Calculated properties

Q: What does r²SCAN give for the point defect H_i in TiSi2 (Cmcm, #63) (alternative low-energy configuration, H coordinated to 2 Si and 2 Ti, 1.56 Å from the closest Si site of the defect-free lattice)?
A: The ħω_min of the three H normal modes (frozen host) is 98 meV, the energy quantum of the second-highest of the three localised hydrogen vibrations with the host held fixed is 141 meV and the vibrational quantum hν of H in a rigid host (stiffest of three modes) is 147 meV.